At the DFT-PBE level, LaNi2Si [R-3m] shows a density of 6.69 g/cm³, a cohesive energy of 5.23 eV/atom and a states at Fermi level of 0.66 per eV per atom.

According to r2SCAN+U, triclinic Mo4Fe2Cs12O21 [#1] has a formation energy of -1.99 eV/atom.